Mg$_3$ScN$_3$ (R-3, #148) by r2SCAN => crystal density 3.12 g/cc, energy above the convex hull of competing phases 206 meV atom⁻¹, cohesive energy E$_c$ 4.44 eV per atom
Al$_2$Te$_2$Se (C222$_1$, #20) by r2SCAN+rVV10 => crystal density 4.37 g/cc, energy above the convex hull of competing phases 29 meV atom⁻¹, cohesive energy E$_c$ 3.69 eV per atom
Ni3Pt2Be4 (I4/mmm) by r2SCAN => crystal density 10.98 g/cc, energy above the convex hull of competing phases 81 meV atom⁻¹, cohesive energy E$_c$ 5.00 eV per atom, total DOS at the Fermi energy 0.38 per eV per atom
Cs$_2$PbC$_{14}$Bi$_6$ (Pm, #6) by r2SCAN+rVV10 => crystal density 5.89 g/cc, cohesive energy E$_c$ 5.62 eV per atom, total DOS at the Fermi energy 0.125 per eV per atom
calcium erbium sulfide (Pnma, #62) by r2SCAN => crystal density 5.16 g/cc, energy above the convex hull of competing phases -9 meV atom⁻¹; vs measured: density = 5.18 g/cm³ (orthorhombic)
Cu2InGaO4 (P-3m1) by r2SCAN => crystal density 6.36 g/cc, energy above the convex hull of competing phases 66 meV atom⁻¹, cohesive energy E$_c$ 4.41 eV per atom
Na$_2$Pd$_3$Pt$_3$GeSi$_3$ (Cm, #8) by r2SCAN => crystal density 9.09 g/cc, energy above the convex hull of competing phases 1 meV atom⁻¹, cohesive energy E$_c$ 4.76 eV per atom, total DOS at the Fermi energy 0.26 per eV per atom
Sc$_2$VO$_4$(PO$_4$) (I-4m2, #119) by r2SCAN => crystal density 3.73 g/cc, energy above the convex hull of competing phases 8 meV atom⁻¹, cohesive energy E$_c$ 6.38 eV per atom
NiAlF7 (P21/c) by r2SCAN => crystal density 3.68 g/cc, energy above the convex hull of competing phases 25 meV atom⁻¹, cohesive energy E$_c$ 4.17 eV per atom
Cr$_5$IrTa$_6$O$_{24}$ (P2/m, #10) by r2SCAN+U => crystal density 8.11 g/cc, energy above the convex hull of competing phases 44 meV atom⁻¹
LiVB$_3$ (R-3m, #166) by r2SCAN => crystal density 3.18 g/cc, cohesive energy E$_c$ 5.54 eV per atom, total DOS at the Fermi energy 0.277 per eV per atom
CsScWO$_3$F$_4$ (P1, #1) by r2SCAN+rVV10 => crystal density 4.85 g/cc, energy above the convex hull of competing phases 47 meV atom⁻¹, cohesive energy E$_c$ 5.81 eV per atom